| Crystal | System | Method | Remark | Segregation energy from the film's middle (negative if favorable) [eV per La] |
|---|---|---|---|---|
| substrate-free HfO₂ film 6 cation layers thick, cut parallel to the (1̄11) plane of the monoclinic P21/c crystal | bare, doped with 2 La for Hf and 1 O vacancy per 44 Å² cell, dopants in the outermost cation layer | LDA on r²SCAN+rVV10 geometries | the same calculation in r2SCAN+rVV10 missed its lab check | -1.558 |